Within DFT-r2SCAN, Cu₄La₂AsP₃ (space group No. 115) is found to have an interband ε2 (3 eV) of 15 and an interband ε2 (5 eV) of 8.3.